r2SCAN on HSE06 geometries predicts that a defect pair of antisite carbon on the silicon sublattice and interstitial hydrogen in 4H-silicon carbide (4H, charge state 0, S = 1/2, hexagonal Si site, approximately Cs symmetry) has an integrated spin density summed over all C sites of 0.71 electrons, an integrated spin density summed over all H sites of 0.05 electrons and an integrated spin density summed over all Si sites of 0.24 electrons.